| compound | space group | case | functional | remark | result |
|---|---|---|---|---|---|
| magnesium iron copper nitride (MgFeCu2N) | P4/mmm, No. 123 | - | r2SCAN | - | density of states within about 0.4 eV of the Fermi energy 0.429 states/eV per atom |
| TaSe2 (tantalum(IV) selenide) | Fmm2, No. 42 | - | optB88-vdW | - | density of states within about 0.2 eV of the Fermi energy 0.847 states/eV per atom; average electron speed at the Fermi level 2.479 10⁵ m/s |
| calcium titanium oxide (Ca4Ti3O10) | I4/mmm, No. 139 | - | HSE06 | - | theoretical energy band gap 3.37 eV |
| Hf6ZnBi2 | P-62m | - | r2SCAN | - | cell length a 7.665 angstrom; unit-cell edge length c 3.865 angstrom; density ρ 13.13 g/cm³; average nearest-neighbor distance 2.845 angstrom |
| intermetallic Ni3Zn | I4/mmm, No. 139 | - | CHGNet 0.3.0 (machine-learned potential) | - | bulk modulus B 150 GPa |
| cadmium hafnium oxide (Cd2Hf7O16) | R-3, No. 148 | - | PBEsol | - | effective mass of electrons 0.49 m_0 |
| ruthenium aluminum oxide (RuAlO4) | P21/c, No. 14 | - | BEEF-vdW | - | density of states within about 0.4 eV of the Fermi energy 0.567 states/eV per atom; spin polarisation near the Fermi level -21.28 %; largest local spin magnetic moment μ_spin 0.590 μ_B |
| intermetallic TiRhCoGa | F-43m, No. 216 | - | r2SCAN | not the ground state | density ρ 8.713 g/cm³; average nearest-neighbor distance 2.586 angstrom; cell length a 5.972 angstrom; mean Ga-site bond distance (CN = 8) 2.586 angstrom |
| Cs2FeSe2 | Ibam | - | PBEsol | - | effective mass of electrons 1.14 m_0 |
| yttrium tantalum bismuth oxide (YTaBi2O8) | Cmmm, No. 65 | - | r2SCAN | - | volume per atom 14.2 Å^3/atom |
| Ag2CO3 (disilver carbonate) | P21/m, No. 11 | +1% strain applied along the [001] axis | LDA | - | effective mass of electrons 0.77 m_0 |
| intermetallic Fe3Mn2Pt4Cu3 | P2/m, No. 10 | - | r2SCAN | - | net spin moment 0.99 μ_B/atom |